Simulation summary

Task: estimate the HSE06 on r2SCAN geometries result for SiO$_{2}$ (P3$_{1}$21, trigonal) (α-quartz, uniaxial compression along [2-1-10], all other stress components relaxed) (remark: not checked against measurements).
Answer: compressive σ$_{ideal}$ (est. at r2SCAN ε$_{peak}$) 14.4 GPa

Q: What does GGA-PBEsol give for Si (Fd-3m, cubic) (under uniaxial compression along [100], all other stress components relaxed) (remark: not checked against measurements)?
A: The ideal compressive strength (first maximum of the true stress) is 9.80 GPa and the nominal compressive strain at the stress maximum is 16 %.

Task: estimate the RPBE result for GaAs (F-43m, cubic) (under uniaxial compression along [100], all other stress components relaxed) (remark: not checked against measurements).
Answer: ideal compressive strength (first maximum of the true stress) 8.10 GPa and nominal compressive strain at the stress maximum 20 %